amorphous In₃GaZn₂O₈ capped with amorphous Al₂O₃, O atom (bonded to 2 Al at 1.76 to 1.84 Å and 1 Ga at 1.80 Å; 2.8 Å from the defect's centre; 0.2 Å into the amorphous Al2O3 from the interface) at an O vacancy with added F (charge +1; 1.2 Å into the amorphous In3GaZn2O8 from the interface) in a stack by r2SCAN ΔSCF on HSE06 geometries (remark: atoms' shifts narrowly missed their lab check; one small model of the interface) → ΔBE (O 1s, same atom, with defect minus without) 0.62 eV
amorphous In-Ga-Zn oxide (In:Ga:Zn = 1:1:2), O atom (neighbours Ga at 1.84 Å (which has 3 O), In at 2.09 Å (5 O), Zn at 2.16 Å (4 O), In at 2.39 Å (7 O); 2.54 Å from the defect) at an O vacancy holding one H (charge -1; as H on metal; the missing O was bonded to 1 In, 1 Ga and 1 Zn; nearest metals Ga at 1.7 Å, In at 2.2 Å, Zn at 2.4 Å, Zn at 3.1 Å and Zn at 3.2 Å) by r2SCAN ΔSCF (remark: not checked against measurements; a learned potential made the glass; it may ionize in a larger cell; metals trap two of the electrons, and in HSE06 such forms are almost never as stable as charge +1; without the cell's charged background, about 0.2 eV higher per unit of positive charge) → E_B(O 1s) − ⟨E_B(O 1s, defect-free film)⟩ -0.51 eV
hexagonal lanthanum oxide [P3̄m1], Cu substitutional on La (CuLa), charge 0, atom: O with 1 Cu at 1.90 Å and 5 La at 2.67 to 3.25 Å, 1.9 Å from the defect by r2SCAN ΔSCF (remark: such values missed their lab check) → O 1s core-level shift relative to the same site in the perfect crystal 0.63 eV, O 1s core-level binding energy shift relative to the average over O sites in the perfect crystal 0.37 eV, initial-state O 1s binding-energy shift with respect to the corresponding site in the pristine crystal 0.94 eV, final-state term of the O 1s CLS (referenced to the equivalent site in the defect-free bulk) -0.31 eV
amorphous In-Ga mixed oxide with a molar In-to-Ga ratio of 1:5, O atom (neighbours Ga at 1.84 Å (which has 4 O), Ga at 1.90 Å (5 O), In at 2.13 Å (5 O)), quenched sample no. 5, free of defects by r2SCAN ΔSCF (remark: not checked against measurements; a learned potential made the glass) → E_B(O 1s) − ⟨E_B(O 1s, defect-free film)⟩ 0.16 eV
W(110)–monoclinic HfO₂(010)–W(110) junction with O added at an areal density of 5.6 nm⁻², O atom (bonded to 3 Hf at 2.02 to 2.12 Å; 2.2 Å from the defect's centre; 3.8 Å into the monoclinic HfO2(010) from the electrode's outer plane) at an O vacancy (1.9 Å into the monoclinic HfO2(010) from the electrode's outer plane) in a stack by LAK ΔSCF on r2SCAN geometries (remark: atoms' shifts narrowly missed their lab check; one small model of the interface) → ΔBE (O 1s, same atom, with defect minus without) 0.26 eV
bare Cu2O(111), O atom (bonded to H and C, and to Cu of the surface; donating an H bond to O) of intact adsorbed iPrOH, coverage 0.81 per nm² by HSE06 ΔSCF on r2SCAN+rVV10 geometries (remark: not checked against measurements; another termination may be more stable; the surface is metastable, as it has a lower form; includes a rearrangement of the slab) → core-electron binding-energy shift of O 1s relative to O bonded to H and C in isopropanol vapour 0.08 eV
amorphous InGaZnO₄ with an amorphous SiO₂ overlayer (model #2), O atom (bonded to 1 H at 0.97 Å, 1 Zn at 1.94 Å and 1 In at 2.15 Å; bonded to the added H; 1.8 Å into the amorphous InGaZnO4 from the interface) at Cu on Ga's site with added H (charge -1; 3.7 Å into the amorphous InGaZnO4 from the interface) in a stack by PBEsol ΔSCF on HSE06 geometries (remark: atoms' shifts narrowly missed their lab check; one small model of the interface; includes a wider rearrangement of the stack; a lower structure may be missing) → ΔE_B(O 1s) referenced to the average line position inside the a-InGaZnO₄ layer without the defect 1.21 eV, initial-state part of ΔE_B(O 1s) w.r.t. the mean E_B of interior sites in amorphous InGaZnO₄ with the defect absent 0.58 eV, screening contribution to the O 1s binding-energy shift with respect to the average inside the a-InGaZnO₄ without the defect 0.63 eV
amorphous Ga-Zn mixed oxide with a molar Ga-to-Zn ratio of 5:1, O atom (neighbours Ga at 1.77 Å (which has 4 O), Ga at 1.78 Å (4 O); 2.84 Å from the defect) at an O vacancy (charge +2; the missing O was bonded to 3 Ga; nearest metals Ga at 2.2 Å, Ga at 2.4 Å, Ga at 2.5 Å, Ga at 2.5 Å and Ga at 2.8 Å) by r2SCAN ΔSCF (remark: not checked against measurements; a learned potential made the glass; includes a lasting rearrangement of the glass; without the cell's charged background, about 0.2 eV higher per unit of positive charge) → E_B(O 1s) − ⟨E_B(O 1s, defect-free film)⟩ -0.61 eV
clean (0001) surface of ruthenium, O atom (bonded to C and Si, and to Ru of the surface; one of 2 alike) of intact adsorbed Si(nPr)(OMe)3, coverage 0.63 × 10¹⁴ cm⁻² by RPBE ΔSCF on r2SCAN+rVV10 geometries (remark: not checked against measurements) → core-level O 1s binding-energy shift (relative to O bonded to C and Si in gaseous Si(nPr)(OMe)3, after adding the adsorbate-free surface's work function) 0.03 eV
amorphous Ga-Zn mixed oxide with a molar Ga-to-Zn ratio of 1:5, O atom (neighbours Ga at 1.89 Å (which has 4 O), Zn at 2.00 Å (4 O), Zn at 2.03 Å (4 O), Zn at 2.11 Å (5 O)), quenched sample no. 3, free of defects by HSE06 ΔSCF on r2SCAN geometries (remark: not checked against measurements; a learned potential made the glass) → E_B(O 1s) − ⟨E_B(O 1s, defect-free film)⟩ 0.62 eV
amorphous Ga-Zn mixed oxide with a molar Ga-to-Zn ratio of 1:1, O atom (neighbours Ga at 1.79 Å (which has 4 O), Ga at 1.84 Å (4 O), Zn at 2.00 Å (5 O); 3.18 Å from the defect) at an O vacancy holding one H (charge +1; as H on metal; the missing O was bonded to 2 Ga and 1 Zn; nearest metals Ga at 1.8 Å, Zn at 2.1 Å, Ga at 2.8 Å, Zn at 2.9 Å and Ga at 3.2 Å) by LAK ΔSCF on r2SCAN geometries (remark: not checked against measurements; a learned potential made the glass; without the cell's charged background, about 0.2 eV higher per unit of positive charge) → E_B(O 1s) − ⟨E_B(O 1s, defect-free film)⟩ 0.56 eV
a-In–Ga–Zn–O with cation ratio In:Ga:Zn = 2:1:3, O atom (neighbours Ga at 1.85 Å (which has 4 O), Zn at 2.06 Å (3 O), In at 2.12 Å (5 O), Zn at 2.16 Å (4 O); 2.47 Å from the defect) at an O vacancy (charge 0; the missing O was bonded to 1 Ga and 2 Zn; nearest metals Ga at 1.4 Å, Zn at 1.5 Å, Zn at 2.1 Å, Zn at 3.1 Å and In at 3.5 Å) by r2SCAN ΔSCF (remark: not checked against measurements; a learned potential made the glass) → E_B(O 1s) − ⟨E_B(O 1s, defect-free film)⟩ 0.19 eV
(001)Si/SiO₂ structure (model no. 4), O atom (bonded to 2 Si at 1.61 to 1.62 Å with an angle of 138°; 2.0 Å from the defect's centre; 3.5 Å into the amorphous SiO2 from the interface) at a Si dangling bond (backed by three O) with added F (charge 0; 2.6 Å into the amorphous SiO2 from the interface) in a stack by r2SCAN ΔSCF on HSE06 geometries (remark: atoms' shifts narrowly missed their lab check; one small model of the interface) → ΔBE (O 1s, same atom, with defect minus without) 0.31 eV
amorphous InGaZnO₄ capped with amorphous HfO₂, added O atom (bonded to 1 Zn at 2.00 Å, 1 Hf at 2.07 Å and 1 In at 2.13 Å; 1.1 Å into the amorphous InGaZnO4 from the interface) at interstitial O (charge -2; 1.1 Å into the amorphous InGaZnO4 from the interface) in a stack by HSE06 ΔSCF (remark: atoms' shifts narrowly missed their lab check; one small model of the interface; includes a wider rearrangement of the stack; atoms move off their sites) → ΔE_B(O 1s) referenced to the average line position inside the a-InGaZnO₄ layer without the defect -1.61 eV
rutile (titanium dioxide), Ir substitutional on Ti (IrTi), charge -1, atom: O with 2 Ti at 1.93 Å and 1 Ir at 2.00 Å, 2.0 Å from the defect by HSE06 ΔSCF on r2SCAN geometries (remark: such values missed their lab check) → O 1s binding energy shift with respect to the pristine bulk 0.21 eV
a-In–Ga–Zn–O with cation ratio In:Ga:Zn = 10:1:1, O atom (neighbours In at 2.04 Å (which has 6 O), In at 2.12 Å (6 O), In at 2.13 Å (6 O); 3.47 Å from the defect) at an O vacancy holding one H (charge +1; as H on metal; the missing O was bonded to 4 In; nearest metals In at 2.0 Å, In at 2.5 Å, In at 2.6 Å, In at 3.4 Å and In at 4.2 Å) by r2SCAN ΔSCF (remark: not checked against measurements; a learned potential made the glass; without the cell's charged background, about 0.2 eV higher per unit of positive charge) → E_B(O 1s) − ⟨E_B(O 1s, defect-free film)⟩ -0.46 eV
amorphous SiO₂ capped with amorphous HfO₂, O atom (bonded to 1 H at 0.98 Å, 1 Si at 1.66 Å and 1 Hf at 2.35 Å; bonded to the added H; 0.7 Å into the amorphous SiO2 from the interface) at interstitial H (charge +1; 0.9 Å into the amorphous SiO2 from the interface) in a stack by HSE06 ΔSCF (remark: atoms' shifts narrowly missed their lab check; one small model of the interface) → ΔBE (O 1s, same atom, with defect minus without) 3.00 eV
a-In–Ga–Zn–O with cation ratio In:Ga:Zn = 2:3:1, O atom (of those within 4 Å) whose 1s level changes most at an O vacancy holding one H (charge +1) by HSE06 ΔSCF on r2SCAN geometries (remark: not checked against measurements; a learned potential made the glass; without the cell's charged background, about 0.2 eV higher per unit of positive charge; some sites include a lasting rearrangement of the glass) → mean shift in O 1s core-electron binding energy (ΔCEBE) across 24 sites, measured from the oxygen average in the defect-free film 0.15 eV, O 1s core-level binding energy shift relative to the O average in the defect-free film (minimum over 24 sites) -0.45 eV, O 1s chemical shift with respect to the average O 1s binding energy in the defect-free film, highest of 24 sites 0.89 eV, mean core-level binding-energy shift ΔE_B of O 1s (3 sites bonded to 2 Ga and 1 Zn, zero at the O average of the defect-free film) 0.24 eV, mean core-level binding-energy shift ΔE_B of O 1s (3 sites bonded to 2 In and 1 Ga, zero at the O average of the defect-free film) 0.08 eV, mean core-level binding-energy shift ΔE_B of O 1s (3 sites bonded to 2 In and 2 Ga, zero at the O average of the defect-free film) 0.04 eV
amorphous InGaZnO₄ capped with amorphous Al₂O₃, O atom (bonded to 1 Ga at 1.99 Å, 2 Zn at 2.03 to 2.04 Å and 1 Sn at 2.17 Å; bonded to the added Sn; 2.4 Å into the amorphous InGaZnO4 from the interface) at Sn on Ga's site with added H (charge +2; 2.0 Å into the amorphous InGaZnO4 from the interface) in a stack by r2SCAN ΔSCF on HSE06 geometries (remark: atoms' shifts narrowly missed their lab check; one small model of the interface; includes a wider rearrangement of the stack) → ΔBE (O 1s, same atom, with defect minus without) 0.75 eV
a-In–Ga–Zn–O with cation ratio In:Ga:Zn = 1:4:1, O atom (neighbours Ga at 1.82 Å (which has 4 O), Ga at 1.85 Å (4 O), Zn at 2.02 Å (5 O)), quenched sample no. 6, free of defects by HSE06 ΔSCF on r2SCAN geometries (remark: not checked against measurements; a learned potential made the glass) → E_B(O 1s) − ⟨E_B(O 1s, defect-free film)⟩ -0.30 eV
SiO₂/4H-SiC(112̄0) stack, O atom (bonded to 3 Si at 1.84 to 1.86 Å; 0.3 Å from the defect's centre; 2.5 Å into the 4H-SiC from the interface) at a C vacancy (charge +2; 2.2 Å into the 4H-SiC from the interface) in a stack by PBEsol ΔSCF on HSE06 geometries (remark: atoms' shifts narrowly missed their lab check; one small model of the interface; atoms move off their sites) → ΔBE (O 1s, same atom, with defect minus without) 2.13 eV, initial-state O 1s binding energy shift relative to the same atom in the defect-free structure 3.09 eV, final-state relaxation contribution to the O 1s BE shift vs. the same atom with no defect -0.96 eV
clean (0001) surface of titanium, O atom (in C2H3O; bonded to C, and to 3 Ti of the surface) of reacted acetic acid (split into C2H3O (on Ti) and OH (on Ti)), coverage 0.84 × 10¹⁴ cm⁻² by r2SCAN ΔSCF on r2SCAN+rVV10 geometries (remark: not checked against measurements; other products may be lower) → O 1s binding energy shift relative to O bonded to C in gas-phase AcOH (work function of the adsorbate-free surface added) -1.43 eV, O 1s BE shift, initial-state part (adsorbate-free surface WF added, reference: O bonded to C in gas-phase AcOH) 2.59 eV, O 1s BE shift due to final-state effects, referenced to O bound to C in AcOH vapor (WF of the adsorbate-free surface added to the BE) -4.02 eV
a-In–Ga–Zn–O with cation ratio In:Ga:Zn = 4:1:1, O atom (of a hydroxyl; neighbours Ga at 1.91 Å (which has 4 O), In at 2.28 Å (5 O), In at 2.61 Å (6 O); H at 0.970 Å; 0.97 Å from the defect) at interstitial H (charge -1; as a hydroxyl; nearest metals Ga at 2.4 Å, In at 2.7 Å, In at 2.7 Å, In at 2.9 Å and In at 3.1 Å) by LAK ΔSCF on r2SCAN geometries (remark: a learned potential made the glass; metals trap two of the electrons, and in HSE06 such forms are almost never as stable as charge +1; includes a lasting rearrangement of the glass; without the cell's charged background, about 0.2 eV higher per unit of positive charge) → E_B(O 1s) − ⟨E_B(O 1s, defect-free film)⟩ 2.91 eV
hydroxylated α-Al2O3(0001), with 15.3 bridging OH per nm², surface O atom (bonded to 2 Al, and to Hf of the adsorbate; level with the adsorbate-free surface's top heavy atom; one of 3 alike) beside the adsorbed product of the step O-H* + (O)2HfCl2* → (O)3HfCl* + HCl (earlier: HfCl4 binds at O-H and loses Cl as HCl, then the grafted group loses Cl as HCl to another O-H), coverage 0.73 per nm² by r2SCAN ΔSCF on r2SCAN+rVV10 geometries (remark: its lab check passed, but had no case like this; the product may have lower forms) → O 1s binding energy shift relative to the substrate peak 0.14 eV, initial-state term of ΔE_B(O 1s) relative to the substrate line 0.20 eV, relaxation contribution to the O 1s chemical shift with respect to the substrate peak -0.06 eV
Si(001)/SiO₂/Hf₀.₅Zr₀.₅O₂ stack, O atom (bonded to 2 Hf at 1.97 to 2.31 Å and 1 Zr at 2.16 Å; 3.5 Å from the defect's centre; 2.3 Å into the amorphous Hf0.5Zr0.5O2 from the SiO2/Hf0.5Zr0.5O2 interface nearest the channel's lower face) at interstitial H (charge -1; 4.4 Å into the amorphous Hf0.5Zr0.5O2 from the SiO2/Hf0.5Zr0.5O2 interface nearest the channel's lower face) in a stack by HSE06 ΔSCF (remark: atoms' shifts narrowly missed their lab check; one small model of the interface; includes a wider rearrangement of the stack; includes this model's interface dipole; not converged with the cell's size) → O 1s core-level shift (CLS) referenced to the mean binding energy within the a-SiO₂ on the channel's upper side in the absence of the defect -2.00 eV
amorphous In-Ga mixed oxide with a molar In-to-Ga ratio of 1:1, O atom (neighbours Ga at 1.84 Å (which has 4 O), In at 2.09 Å (4 O), In at 2.15 Å (6 O); 3.58 Å from the defect) at an O vacancy holding one H (charge -1; as H on metal; the missing O was bonded to 4 In; nearest metals In at 2.0 Å, In at 2.1 Å, In at 2.3 Å, In at 2.4 Å and In at 3.8 Å) by LAK ΔSCF on r2SCAN geometries (remark: not checked against measurements; a learned potential made the glass; it may ionize in a larger cell; metals trap two of the electrons, and in HSE06 such forms are almost never as stable as charge +1; without the cell's charged background, about 0.2 eV higher per unit of positive charge) → E_B(O 1s) − ⟨E_B(O 1s, defect-free film)⟩ 0.10 eV
amorphous InGaZn₄O₇ capped with amorphous HfO₂, O atom (bonded to 4 Hf at 2.05 to 2.63 Å; 1.7 Å into the amorphous HfO2 from the interface) in a stack by HSE06 ΔSCF (remark: atoms' shifts narrowly missed their lab check; one small model of the interface) → O 1s core-electron binding energy shift (ΔCEBE), with the a-HfO₂ interior average set to zero 0.42 eV
h-boron nitride [P6₃/mmc], antisite N on the B sublattice paired with an O substitutional on N (NB–ON), at the measured lattice, charge -1, atom: O with 2 B at 1.37 Å, part of the defect by r2SCAN ΔSCF (remark: such values missed their lab check) → O 1s XPS chemical shift vs. O on the N site (q = +1) -5.06 eV, O 1s BE shift due to initial-state effects, relative to the O-on-N defect at q = +1 -5.24 eV, final-state contribution to the O 1s core-level shift relative to O on the N site in charge state +1 0.18 eV
amorphous Ga-Zn mixed oxide with a molar Ga-to-Zn ratio of 2:1, O atom (of those within 4 Å) whose 1s level changes most at an O vacancy holding one H (charge +1) by LAK ΔSCF on r2SCAN geometries (remark: not checked against measurements; a learned potential made the glass; without the cell's charged background, about 0.2 eV higher per unit of positive charge; some sites include a lasting rearrangement of the glass) → mean shift in O 1s core-electron binding energy (ΔCEBE) across 25 sites, measured from the oxygen average in the defect-free film 0.23 eV, O 1s core-level binding energy shift relative to the O average in the defect-free film (minimum over 25 sites) -0.86 eV, O 1s chemical shift with respect to the average O 1s binding energy in the defect-free film, highest of 25 sites 1.19 eV, mean core-level binding-energy shift ΔE_B of O 1s (7 sites bonded to 2 Ga and 1 Zn, zero at the O average of the defect-free film) -0.04 eV, mean core-level binding-energy shift ΔE_B of O 1s (3 sites bonded to 2 Ga and 2 Zn, zero at the O average of the defect-free film) 0.49 eV, average O 1s chemical shift for oxygen bonded to 3 Ga (8 sites, relative to the mean oxygen binding energy in the defect-free film) 0.69 eV
HfO₂/SiO₂/Si₀.₇₅Ge₀.₂₅(001) (channel strained to Si), O atom (bonded to 2 Si at 1.61 to 1.63 Å with an angle of 149°; 2.2 Å from the defect's centre; at the Si0.75Ge0.25/SiO2 interface at the channel's lower face) at a Si dangling bond (backed by two Ge and one O) with added Br (charge 0; 0.6 Å into the amorphous SiO2 from the Si0.75Ge0.25/SiO2 interface at the channel's lower face) in a stack by PBEsol ΔSCF on HSE06 geometries (remark: atoms' shifts narrowly missed their lab check; one small model of the interface; the alloy is an ordered stand-in) → ΔBE (O 1s, same atom, with defect minus without) 0.05 eV, initial-state O 1s binding energy shift relative to the same atom in the defect-free structure 0.07 eV, final-state relaxation contribution to the O 1s BE shift vs. the same atom with no defect -0.02 eV
hydroxylated (0001) slab of wurtzite ZnO (bridging OH: 5.6 nm⁻²), O atom (bonded to H and O, and to Zn of the surface; donating an H bond to O; one of 2 alike) of intact adsorbed H2O2, coverage 0.92 × 10¹⁴ cm⁻² by HSE06 ΔSCF on r2SCAN+rVV10 geometries (remark: not checked against measurements; the slab has an unscreened polarization field; at best metastable, as a reacted form is lower; a bond of the surface opens; less sure, as electrons probably drifted into a level that the hole pulls down) → O 1s CLS vs. gaseous H₂O₂ (O site bonded to H and O) -5.00 eV
a-In–Ga–Zn–O with cation ratio In:Ga:Zn = 1:3:2, O atom (neighbours Ga at 1.93 Å (which has 5 O), Ga at 1.99 Å (5 O), Ga at 2.03 Å (4 O), In at 2.28 Å (5 O); 2.35 Å from the defect) at an O vacancy (charge 0; the missing O was bonded to 1 In and 2 Ga; nearest metals Ga at 1.6 Å, Ga at 1.8 Å, In at 2.5 Å, Ga at 3.0 Å and Zn at 3.2 Å) by HSE06 ΔSCF on r2SCAN geometries (remark: not checked against measurements; a learned potential made the glass) → E_B(O 1s) − ⟨E_B(O 1s, defect-free film)⟩ 0.23 eV